{"formula": "B3 HfN", "xc": "LDA", "remark": "doubtful: it includes the strain energy of another functional's geometry", "energy relative to the P63/mmc structure [meV/atom]": 360.6}
{"formula": "PtSn", "sg": "Pm-3m", "xc": "LDA (VWN)", "remark": "doubtful: it includes the strain energy of another functional's geometry", "energy relative to the P63/mmc structure [meV/atom]": 379.4}